Calculated properties

- PtHg2O4 in Pbam, No. 55, without spin polarization: r²SCAN+D4 calculated bandgap 0.00 eV
- KAgO2 in Pmmm: r²SCAN mean atomic volume 15.7 Å³ per atom
- Ti2GaCa2F15 in P6_3/m, No. 176: a learned potential, on a structure that the potential relaxed and DFT didn't volume of the MLFF-optimized structure without DFT optimization 14.32 Å³ per atom, energy of formation ΔEf from a machine-learned interatomic potential at the geometry optimized with that potential rather than DFT -3.558 eV/atom, ML-potential decomposition energy (negative if stable, structure relaxed by the potential and not by DFT) 84 meV/atom
- LaRuIrO6 in P312: r²SCAN calculated Eg (direct) 0.32 eV
- AlZr2Si2 in P4/mbm, No. 127: GGA-PBE mass per unit volume 5.09 g/cm3, crystal binding energy relative to isolated atoms 5.65 eV/atom, DOS(EF) 0.79 per eV per atom
- MnO3Cl in Cmc2_1, No. 36: GGA-PBE mean atomic volume 23.7 Å³ per atom
- (C2H6O)2(Cl2) in C2/m, No. 12: r²SCAN+D4 heat of formation -0.31 eV/atom
- AcLiSe2 in R-3m, No. 166: r²SCAN magnetic moment 0.00 μ_B/atom
- FeCuKF6 in Cc, No. 9: r²SCAN magnetic moment 0.00 μ_B/atom
- SbBrCl2 in P2_1/m, No. 11: r²SCAN+rVV10 calculated bandgap 3.41 eV
- KBF4 in I-42m, No. 121: GGA-PBE mass per unit volume 2.10 g/cm3, formation energy with respect to competing phases -240 meV/atom, crystal binding energy relative to isolated atoms 4.98 eV/atom [measured: KBF4 (Pnma): density = 2.5 g/cm³ (printed as relative density)]
- In2MgTe4 in I-42m, No. 121: r²SCAN+rVV10 mass per unit volume 5.17 g/cm3, formation energy with respect to competing phases -7 meV/atom, crystal binding energy relative to isolated atoms 3.05 eV/atom [measured: density = 5.39 g/cm³ (β-Cu2HgI4 type)]